First-principles data

With r2SCAN on rescaled PBEsol geometries, we obtain for an isolated [0001] nanowire with a diameter of 0.85 nm, made of Co [P63/mmc, hexagonal] (longitudinal transport at 300 K, 22 atoms per period) (remark: not checked against measurements) a ballistic conductance of 7.50 G₀, a ballistic conductance per cross-sectional area of 0.995 ×10¹⁵ S/m², a ratio to the bulk's ballistic conductance per area of 0.728, a ratio to the bulk's conductivity (at the same constant relaxation time) of 0.941 and a share of the ballistic conductance in the majority spin channel of 65 %.
Calculations on an isolated [110] nanowire with a diameter of 0.93 nm, made of CoAl [Pm-3m, cubic] (longitudinal transport at 300 K, one 24-atom Al12Co12 unit per period) with r2SCAN on rescaled PBEsol geometries (remark: not checked against measurements) yield a ballistic conductance (Fermi level shifted by -0.2 eV) of 4.15 G₀, a ballistic conductance (Fermi level shifted by -0.1 eV) of 4.37 G₀, a ballistic conductance (Fermi level shifted by +0.1 eV) of 4.25 G₀ and a ballistic conductance (Fermi level shifted by +0.2 eV) of 3.25 G₀.
With RPBE on rescaled r2SCAN geometries, we obtain for an isolated [001] nanowire with a diameter of 0.76 nm, made of PtSi [Pnma, orthorhombic] (longitudinal transport at 300 K, one 18-atom Pt9Si9 unit per period) (remark: not checked against measurements; partly reconstructed from the ideal cut; gapped, so only thermal carriers conduct and the value is very unsure) a ballistic conductance of 1.04 G₀, a ballistic conductance per cross-sectional area of 0.173 ×10¹⁵ S/m², a ratio to the bulk's ballistic conductance per area of 0.450 and a ratio to the bulk's conductivity (at the same constant relaxation time) of 0.275.
With PBEsol on rescaled r2SCAN geometries, we obtain for a free-standing 0.45 nm diameter [111] nanowire of RhSi [P213] (10 atoms per repeat, as Rh5Si5, 300 K, current along the wire) (remark: not checked against measurements; partly reconstructed from the ideal cut; very sensitive to the Fermi level) a ballistic conductance (Fermi level shifted by -0.2 eV) of 0.154 G₀, a ballistic conductance (Fermi level shifted by -0.1 eV) of 1.33 G₀, a ballistic conductance (Fermi level shifted by +0.1 eV) of 1.92 G₀ and a ballistic conductance (Fermi level shifted by +0.2 eV) of 2.06 G₀.
Calculations on an isolated [100] nanowire with a diameter of 0.85 nm, made of CoSi2 [Fm-3m, cubic] (longitudinal transport at 300 K, one 24-atom Co8Si16 unit per period) with RPBE on rescaled r2SCAN geometries (remark: not checked against measurements; functionals differ widely on its moments) yield a ballistic conductance (Fermi level shifted by -0.2 eV) of 3.65 G₀, a ballistic conductance (Fermi level shifted by -0.1 eV) of 2.54 G₀, a ballistic conductance (Fermi level shifted by +0.1 eV) of 2.53 G₀ and a ballistic conductance (Fermi level shifted by +0.2 eV) of 3.90 G₀.
With PBEsol on rescaled r2SCAN geometries, we obtain for an isolated [110] nanowire with a diameter of 0.95 nm, made of CuAl2 [I4/mcm, tetragonal] (longitudinal transport at 300 K, one 42-atom Al28Cu14 unit per period) (remark: not checked against measurements) a ballistic conductance (Fermi level shifted by -0.2 eV) of 4.21 G₀, a ballistic conductance (Fermi level shifted by -0.1 eV) of 4.68 G₀, a ballistic conductance (Fermi level shifted by +0.1 eV) of 4.09 G₀ and a ballistic conductance (Fermi level shifted by +0.2 eV) of 3.67 G₀.
With RPBE on rescaled r2SCAN geometries, we obtain for an isolated [0001] nanowire with a diameter of 0.64 nm, made of Ru [P63/mmc, hexagonal] (longitudinal transport at 300 K, 10 atoms per period) (remark: not checked against measurements) a ballistic conductance (Fermi level shifted by -0.2 eV) of 3.66 G₀, a ballistic conductance (Fermi level shifted by -0.1 eV) of 3.96 G₀, a ballistic conductance (Fermi level shifted by +0.1 eV) of 3.59 G₀ and a ballistic conductance (Fermi level shifted by +0.2 eV) of 4.16 G₀.
With DFT-r2SCAN, we obtain for an isolated [100] nanowire with a diameter of 0.47 nm, made of Au [Fm-3m, cubic] (longitudinal transport at 300 K, 4 atoms per period) (remark: not checked against measurements) a ballistic conductance of 3.00 G₀, a ballistic conductance per cross-sectional area of 1.36 ×10¹⁵ S/m², a ratio to the bulk's ballistic conductance per area of 1.57 and a ratio to the bulk's conductivity (at the same constant relaxation time) of 0.992.